S-doped β-Ga₂O₃ (C2/m, 2.78% of O sites substituted, 1.6×10²¹ cm⁻³), periodic array of neutral dopants, site beside 3 Ga (1 of them tetrahedral), at the undoped r2SCAN lattice, no spin-orbit coupling
functional: HSE06 on r2SCAN geometries
remark: not checked against measurements; the valence band edge is ill-defined
calculated mean energy of the S p level in the gap (above the valence band edge): 0.55 eV
calculated bottom of the S p level in the gap (above the valence band edge): 0.33 eV
calculated top of the S p level in the gap (above the valence band edge): 0.67 eV
occupied fraction of the S p-like level inside the energy gap: 100 %
share on S of the S p level in the gap: 37 %

S-doped β-Ga₂O₃ (C2/m, 5.56% of O sites substituted, 3.2×10²¹ cm⁻³), periodic array of neutral dopants, site beside 3 Ga (1 of them tetrahedral), at the undoped r2SCAN lattice, no spin-orbit coupling
functional: LAK on r2SCAN geometries
remark: not checked against measurements; the valence band edge is ill-defined
calculated mean energy of the S p level in the gap (above the valence band edge): 0.40 eV
calculated bottom of the S p level in the gap (above the valence band edge): 0.04 eV
calculated top of the S p level in the gap (above the valence band edge): 0.64 eV
occupied fraction of the S p-like level inside the energy gap: 100 %
share on S of the S p level in the gap: 32 %